Q: What does r²SCAN give for ordered CaI1.5Br0.5 [P-3m1]?
A: The enthalpy of formation is -1.77 eV/atom.

Task: estimate the PET-MAD-S 1.6 (machine-learned potential) result for Pd6SiC2 [P-6].
Answer: enthalpy of formation 0.25 eV/atom

Task: estimate the r²SCAN result for CoB2SnO6 [R-3].
Answer: enthalpy of formation -2.14 eV/atom

Q: What does r2SCAN+D3(BJ)-ATM give for C16H12N8S2 [P-1]?
A: The enthalpy of formation is 0.05 eV/atom.